[DFT-r2SCAN] ScAlCO (P63mc, no. 186): one-dimensional r.m.s. amplitude of vibration of scandium atoms at 298 K = 0.061 Å, one-dimensional r.m.s. amplitude of vibration of aluminum atoms at 298 K = 0.058 Å, one-dimensional r.m.s. amplitude of vibration of carbon atoms at 298 K = 0.061 Å, one-dimensional r.m.s. amplitude of vibration of oxygen atoms at 298 K = 0.067 Å
[r²SCAN+rVV10] manganese(II) thiocyanate (C2/m, no. 12): one-dimensional r.m.s. amplitude of vibration of manganese atoms at 298 K = 0.150 Å, one-dimensional r.m.s. amplitude of vibration of carbon atoms at 298 K = 0.134 Å, one-dimensional r.m.s. amplitude of vibration of nitrogen atoms at 298 K = 0.152 Å, one-dimensional r.m.s. amplitude of vibration of sulfur atoms at 298 K = 0.139 Å
[DFT-r2SCAN] Hf2TiNi2Rh2As4 (Pm, no. 6): one-dimensional r.m.s. amplitude of vibration of hafnium atoms at 298 K = 0.069 Å, one-dimensional r.m.s. amplitude of vibration of titanium atoms at 298 K = 0.073 Å, one-dimensional r.m.s. amplitude of vibration of nickel atoms at 298 K = 0.078 Å, one-dimensional r.m.s. amplitude of vibration of rhodium atoms at 298 K = 0.076 Å, one-dimensional r.m.s. amplitude of vibration of arsenic atoms at 298 K = 0.072 Å
[DFT-r2SCAN] junitoite (CaZn2Si2O7·H2O): one-dimensional r.m.s. amplitude of vibration of calcium atoms at 298 K = 0.090 Å, one-dimensional r.m.s. amplitude of vibration of zinc atoms at 298 K = 0.085 Å, one-dimensional r.m.s. amplitude of vibration of hydrogen atoms at 298 K = 0.168 Å, one-dimensional r.m.s. amplitude of vibration of silicon atoms at 298 K = 0.072 Å, one-dimensional r.m.s. amplitude of vibration of oxygen atoms at 298 K = 0.098 Å